Calculated properties

With DFT-PBEsol, we obtain for CdLi2S4Sn (space group I-42m) a Debye temperature ΘD from the average sound velocity of 253.6 K.

With SevenNet-0 (machine-learned potential), we obtain for AsIn3S2 (space group Immm) (at the lattice parameters of Sc3AsS2) a frequency of the lowest Γ-point optical mode (negative values denote imaginary frequencies) of -25.69 cm⁻¹.

Calculations on HfLaNi (space group P4/nmm) with DFT-PBEsol yield a near-Fermi-level density of states (DOS, window half-width ≈ 0.2 eV) of 0.861 states/eV per atom, a Hill shear modulus of 28.45 GPa, an aggregate Young's modulus Y (VRH) of 76.72 GPa, a stiffness matrix element C11 of 130.7 GPa, a stiffness matrix element C12 of 55.06 GPa and a stiffness matrix element C13 of 63.39 GPa.

With DFT (LDA), we obtain for CNbV (space group P21/m) an atomic volume of 12.0 Å³/atom.

With HSEsol, we obtain for Cs4Rb2PAs (space group P-6m2) a computed energy gap of 0.42 eV.

With MS0, we obtain for Ba2SbZnN (space group P4/mmm) (remark: doubtful) a near-Fermi-level density of states (DOS, window half-width ≈ 0.2 eV) of 0.516 states/eV per atom.

With DFT-r2SCAN, we obtain for ordered Mg0.5Zn0.5SiSb0.5P1.5 (space group P1) an atomic volume of 21.8 Å³/atom.

With rev-vdW-DF2, we obtain for RuTi2Zn (space group P4/mmm) (-2% strain applied along the [001] axis) a near-Fermi-level density of states (DOS, window half-width ≈ 0.2 eV) of 0.459 states/eV per atom, an average electron speed at the Fermi level of 3.286 10⁵ m/s, an E_strained − E_unstrained of 2.207 meV atom⁻¹ and a uniaxial stress (+ tensile, − compressive) of -2.417 GPa.

Calculations on MoNi2Si2 (space group P4/mbm) with DFT-PBEsol yield a frequency of the lowest Γ-point optical mode (negative values denote imaginary frequencies) of 83.90 cm⁻¹.

With DFT (LDA), we obtain for PbSi (space group Iba2) an atomic volume of 25.1 Å³/atom.

Calculations on AcAg2BS4 (space group I222) (-2.4% strain applied along the [100] axis) with DFT-HSE06 yield a computed direct gap Eg,dir of 1.554 eV.

Calculations on M-type LuTaO4 (space group C2/c) with DFT-HSE06 yield a computed energy gap of 5.75 eV.

With DFT (LDA), we obtain for AsCu3Te4 (space group I-42m) (-1% strain applied along the [100] axis) a near-Fermi-level density of states (DOS, window half-width ≈ 0.2 eV) of 0.442 states/eV per atom.

Calculations on CaGeZn (space group P63/mmc) (at the lattice parameters of CaZnSi) with DFT-HSE06 yield a computed energy gap of 0.00 eV.

Calculations on ordered MgSiP0.5Sb0.5As (space group C2) (biaxially strained by +1.5% in the (001) plane) with DFT-r2SCAN yield a frequency of the lowest Γ-point optical mode (negative values denote imaginary frequencies) of 81.88 cm⁻¹.

Calculations on Br6Ca2Cd (space group C2/m) with HSE06+D3(BJ) yield an atomic volume of 30.0 Å³/atom.

Calculations on GaNaO2 (space group R-3m) (biaxially strained by +3% in the (0001) plane) with DFT (LDA) yield a computed energy gap of 3.07 eV.

Calculations on Ni2AgZn (space group P4/mmm) with DFT (LDA) yield an atomic volume of 12.1 Å³/atom.

With DFT-r2SCAN, we obtain for RbLiCl2 (space group P4/nmm) (remark: without LO-TO splitting) a top zone-centre optical mode of 398 cm⁻¹.

Calculations on CdCu2GeSSe3 (space group Cm) (pressure: 2 GPa) with r2SCAN0 yield a computed direct gap Eg,dir of 2.136 eV.

With HSE06+BSE, we obtain for Sr2GeO4 (space group I4/mmm) (+1.5% biaxial strain in the (001) plane, other dimensions held) a refractive index n at 589 nm with electron-hole interaction of 2.057.

With PET-MAD-S 1.6 (machine-learned potential), we obtain for OP2Zr2 (space group C2/m) an atomic volume of 18.9 Å³/atom.

Calculations on In2AlAsSb2 (space group P3m1) with AK13 yield a computed direct gap Eg,dir of 0.320 eV.

With DFT-PBEsol, we obtain for AuPd3 (space group I4/mmm) (biaxially strained by -2.25% in the (100) plane) a frequency of the lowest Γ-point optical mode (negative values denote imaginary frequencies) of 136.2 cm⁻¹.